First-principles data

At the r2SCAN molecular dynamics level, the Si primary knock-on atom (PKA) in Si₃N₄ (β-Si₃N₄ structure, PKA coordinated by 4 N, 182-atom supercell, 0 K, recoil away from a bonded neighbor ~3° off that bond axis, 68° from the direction to a bonded atom, 87° from the c axis, impact parameter 1.4 Å with the N atom 4.8 Å ahead) shows a max. KE of any other atom (E_PKA = 35.7 eV) of 1.4 eV, a max. KE of any other atom (E_PKA = 39.1 eV) of 1.8 eV and a max. KE of any other atom (E_PKA = 42.8 eV) of 2.3 eV.